Computed values

InFe3O6 (R3, #146), cobalt incorporated on the iron sublattice (site 3 of 3), 1 in 12 by WC -> computed widest gap near the Fermi level 0.446 eV, computed gap between filled and empty levels 0.446 eV
Ga4Al2N4SbP (Cm, #8) by MACE-MPA-0 (machine-learned potential) -> shear modulus (Hill average) 29.16 GPa, Young's modulus (Hill average) 75.66 GPa, highest zone-centre vibration of the computed cell 675.0 cm⁻¹, Poisson's ratio (Hill average) 0.297, longitudinal speed of sound in a polycrystal 4.700 km/s, transverse speed of sound in a polycrystal 2.524 km/s